{"formula": "Sc4IrCoNi2(11-20) surface", "sg": "No. 166", "case": "4.4 Å thick layer", "xc": "HSE06", "D(E) averaged from about 0.2 eV below to about 0.2 eV above EF [states/eV per atom]": 0.613}
{"formula": "Ti2Ru5Al3", "sg": "No. 10", "xc": "r2SCAN", "D(E) averaged from about 0.2 eV below to about 0.2 eV above EF [states/eV per atom]": 0.585}
{"formula": "CaMg2Zn9(100) surface", "sg": "No. 12", "case": "8.5 Å thick layer", "xc": "PBEsol", "D(E) averaged from about 0.2 eV below to about 0.2 eV above EF [states/eV per atom]": 0.377}
{"formula": "LaZrNi2Ge2", "sg": "P-3m1", "case": "(11-20) surface, 8.3 Å film", "xc": "HISS", "D(E) averaged from about 0.2 eV below to about 0.2 eV above EF [states/eV per atom]": 0.252}
{"formula": "Sc2GaSn3", "case": "(001) film, thickness ≈ 8 Å, indices referred to the ordered cell", "xc": "HISS+SOC", "remark": "doubtful", "D(E) averaged from about 0.2 eV below to about 0.2 eV above EF [states/eV per atom]": 0.620}
{"formula": "AuBi2Sb", "sg": "No. 166", "xc": "HSE06", "D(E) averaged from about 0.2 eV below to about 0.2 eV above EF [states/eV per atom]": 0.420, "Fermi velocity averaged over the Fermi surface [10⁵ m/s]": 13.16}
{"formula": "Fe4Pt3Pd2(100) surface", "sg": "No. 12", "case": "8.0 Å thick layer", "xc": "vdW-DF-cx", "D(E) averaged from about 0.2 eV below to about 0.2 eV above EF [states/eV per atom]": 1.061, "largest local magnetic moment (spin contribution) [μB]": 3.229}
{"formula": "BaZnAl2(11-20) surface", "sg": "No. 166", "case": "8.6 Å thick layer", "xc": "r2SCAN+D3(BJ)-ATM", "D(E) averaged from about 0.2 eV below to about 0.2 eV above EF [states/eV per atom]": 0.570}
{"formula": "V5Ni(010) surface", "sg": "No. 65", "case": "12.0 Å thick layer", "xc": "HSE06", "D(E) averaged from about 0.2 eV below to about 0.2 eV above EF [states/eV per atom]": 0.862}
{"formula": "Ti2GeN(11-20) surface", "sg": "No. 166", "case": "7.5 Å thick layer", "xc": "r2SCAN", "D(E) averaged from about 0.2 eV below to about 0.2 eV above EF [states/eV per atom]": 0.634}
{"formula": "Ti4Pd4Zn", "sg": "No. 139", "xc": "PBEsol", "D(E) averaged from about 0.2 eV below to about 0.2 eV above EF [states/eV per atom]": 0.881, "Voigt–Reuss–Hill shear modulus [GPa]": 49.16, "polycrystalline Young's modulus (Hill) [GPa]": 134.2, "elastic tensor component C11 [GPa]": 262.8, "elastic tensor component C12 [GPa]": 101.8, "elastic tensor component C13 [GPa]": 140.4}
{"formula": "Hf2Ni2Zn3", "sg": "No. 12", "xc": "HISS+SOC", "D(E) averaged from about 0.2 eV below to about 0.2 eV above EF [states/eV per atom]": 0.382}
{"formula": "NbPdZn2(110) surface", "sg": "No. 123", "case": "4.1 Å thick layer", "xc": "rMS-RPBEl", "remark": "doubtful", "D(E) averaged from about 0.2 eV below to about 0.2 eV above EF [states/eV per atom]": 0.686}
{"formula": "Co2NiGa3(110) surface", "sg": "No. 123", "case": "3.9 Å thick layer", "xc": "PBEsol", "D(E) averaged from about 0.2 eV below to about 0.2 eV above EF [states/eV per atom]": 1.127, "spin polarisation near the Fermi level [%]": -50.03, "largest local magnetic moment (spin contribution) [μB]": 1.130}
{"formula": "ZrCoNiSn", "sg": "No. 216", "xc": "LDA", "D(E) averaged from about 0.2 eV below to about 0.2 eV above EF [states/eV per atom]": 0.964, "Fermi velocity averaged over the Fermi surface [10⁵ m/s]": 2.371}
{"formula": "YCr6Ge6", "sg": "P6/mmm", "case": "(10-11) surface, 11.6 Å film", "xc": "r2SCAN", "D(E) averaged from about 0.2 eV below to about 0.2 eV above EF [states/eV per atom]": 0.707}
{"formula": "PdCu2Sn4(10-11) surface", "sg": "No. 166", "case": "7.3 Å thick layer", "xc": "LDA", "D(E) averaged from about 0.2 eV below to about 0.2 eV above EF [states/eV per atom]": 0.409}
{"formula": "Cs2TlMnCl6", "sg": "No. 225", "xc": "PBEsol", "D(E) averaged from about 0.2 eV below to about 0.2 eV above EF [states/eV per atom]": 0.226, "spin polarisation near the Fermi level [%]": 100, "Voigt–Reuss–Hill shear modulus [GPa]": 9.23, "polycrystalline Young's modulus (Hill) [GPa]": 24.58, "elastic tensor component C11 [GPa]": 43.67, "elastic tensor component C12 [GPa]": 14.53}
{"formula": "Si5C3", "sg": "No. 156", "xc": "HSE03", "D(E) averaged from about 0.2 eV below to about 0.2 eV above EF [states/eV per atom]": 0.152}
{"formula": "Hf3NbAl2", "sg": "P-3m1", "case": "(10-10) surface, 8.3 Å film", "xc": "PBEsol", "D(E) averaged from about 0.2 eV below to about 0.2 eV above EF [states/eV per atom]": 0.927}
{"formula": "HfAu2Zn", "sg": "Fm-3m", "xc": "WC", "D(E) averaged from about 0.2 eV below to about 0.2 eV above EF [states/eV per atom]": 0.414, "Fermi velocity averaged over the Fermi surface [10⁵ m/s]": 7.205}
{"formula": "Fe3Si4(001) surface", "sg": "No. 12", "case": "8.9 Å thick layer", "xc": "r2SCAN", "D(E) averaged from about 0.2 eV below to about 0.2 eV above EF [states/eV per atom]": 0.508, "spin polarisation near the Fermi level [%]": -23.64, "largest local magnetic moment (spin contribution) [μB]": 2.167}
{"formula": "Sr2AuIn3(010) surface", "sg": "No. 8", "case": "7.3 Å thick layer", "xc": "r2SCAN+SOC", "D(E) averaged from about 0.2 eV below to about 0.2 eV above EF [states/eV per atom]": 0.651}
{"formula": "NiSn(10-11) surface", "sg": "No. 191", "case": "8.3 Å thick layer", "xc": "r2SCAN+rVV10", "D(E) averaged from about 0.2 eV below to about 0.2 eV above EF [states/eV per atom]": 0.696}